Simulation summary

Within r²SCAN+rVV10, cubic zinc hafnium sulfide ZnHf4S8 (F-43m) is found to have a median-to-maximum ratio of the plasma frequencies along the three principal axes of 1, a solar absorptance of a flat surface of 69 %, a light transmittance τ_v of a layer of thickness 200 nm under daylight illumination of 45 %, a −ε_1/ε_2 at 555 nm of 0.00, an optical reflectivity at a wavelength of 555 nm of 20 % and a 555 nm reflectivity contrast between light polarizations of 0 points.